- trigonal MgHg2Se3 in P-3m1: PBEsol+D3(BJ) (remark: doubtful: it includes the strain energy of another functional's geometry) heat of formation -0.45 eV/atom
- Zr2MoAu in P4/mmm: HSE06 (remark: doubtful: it includes the strain energy of another functional's geometry) heat of formation -0.35 eV/atom
- cubic TaRuPt4 in F-43m: LDA (remark: doubtful: it includes the strain energy of another functional's geometry) heat of formation 0.05 eV/atom
- rhombohedral La3Au3AsP2H3 in R3: r²SCAN heat of formation -0.93 eV/atom
- triclinic Ba2Pd2SeS3 in P-1: PBEsol heat of formation -1.26 eV/atom
- tetragonal ScNbBi in I4/mmm: optPBE-vdW heat of formation -0.31 eV/atom
- tetragonal Ti2V2SiGe in I4mm: r²SCAN heat of formation -0.67 eV/atom
- monoclinic Sn2InTe4 in P2/m: SG4 (remark: doubtful: it includes the strain energy of another functional's geometry) heat of formation -0.20 eV/atom
- hexagonal Nb3VTe8 in P-6m2: HSE06+D3(BJ) heat of formation -0.53 eV/atom
- monoclinic Sr2Mn2CP2 in C2/m: rev-vdW-DF2 (remark: doubtful: it includes the strain energy of another functional's geometry) heat of formation -0.69 eV/atom
- Mo5S2Se4Te4 in P3m1: rev-vdW-DF2 heat of formation -0.36 eV/atom
- tetragonal ordered Si0.5Ge0.5 in I-4m2: r²SCAN heat of formation 0.45 eV/atom
- rhombohedral Ga8PAs4Sb3 in R3m: PET-MAD-S 1.6 (machine-learned potential) heat of formation -0.34 eV/atom
- triclinic Li4AlGa3O8 in P1: PBEsol heat of formation -2.28 eV/atom
- cubic VSi in P213: PBEsol heat of formation -0.53 eV/atom
- tetragonal BeHg3Te4 in I-42m: HSE06 heat of formation -0.31 eV/atom
- cubic TiCoSi in F-43m: LDA heat of formation -0.68 eV/atom
- 2H-tungsten telluride: r2SCAN+rVV10 heat of formation -0.08 eV/atom; vs experiment: WTe2 (Pmn21): formation enthalpy = -38 kJ/mol (single crystal, 298.15 K, fluorine combustion calorimetry)
- monoclinic Zn2TlAlCl4 in Cm: rSCAN (remark: doubtful: it includes the strain energy of another functional's geometry) heat of formation -0.97 eV/atom
- orthorhombic SrHgF4 in Cmcm: SOGGA (remark: doubtful: it includes the strain energy of another functional's geometry) heat of formation -2.52 eV/atom
- NaAgTa2N4 in P1: r²SCAN heat of formation -0.85 eV/atom
- Ba2Ca2As2O in I4/mmm: LDA (remark: doubtful: it includes the strain energy of another functional's geometry) heat of formation -1.86 eV/atom
- tetragonal In2SnS in I-42d: PBEsol heat of formation -0.18 eV/atom
- monoclinic ZrSn3S8 in Cm: r2SCAN+D3(BJ) heat of formation -0.87 eV/atom
- HgMnTe2 in P3m1: r²SCAN (remark: not the ground state) heat of formation -0.37 eV/atom
- orthorhombic BaPbBi2 in Cmcm: PET-MAD-S 1.6 (machine-learned potential) heat of formation -0.52 eV/atom
- 14H-silicon carbide: PBEsol heat of formation -0.27 eV/atom; vs experiment: SiC (β, cubic, F-43m): formation enthalpy = -65.3 kJ/mol (298 K)
- orthorhombic MgSn4N5 in Immm: rev-vdW-DF2 (remark: doubtful: it includes the strain energy of another functional's geometry) heat of formation 0.27 eV/atom
- tetragonal MnAgTl2Te4 in I-42m: LDA (remark: doubtful: it includes the strain energy of another functional's geometry) heat of formation 0.05 eV/atom
- tetragonal lead metastannate (PbSnO3) in P4/mbm: r²SCAN heat of formation -1.60 eV/atom
- trigonal H2Pb2O3 in P-3m1: MS-B86bl (remark: doubtful: it includes the strain energy of another functional's geometry) heat of formation -0.77 eV/atom
- rhombohedral SiGeSb2Se6 in R-3, R-3-ordered, unlike-pair fraction 100%: MACE-MPA-0+D3(BJ) (machine-learned potential) heat of formation -0.30 eV/atom